Ti3Sn7O20 (Cmmm) / DFT (r2SCAN) / lattice thermal conductivity in its best direction at 300 K by the Boltzmann equation in r2SCAN: 18.60 W/(m K) / rise in the lattice thermal conductivity in r2SCAN at 300 K with one isotope of each element: 2.26 %
AuGe4 (Ccce, No. 68) / DFT (r2SCAN) / density: 8.51 g/cm³ / energy above competing phases: 279 meV/atom / cohesive energy: 3.51 eV/atom / states at Fermi level: 0.39 per eV per atom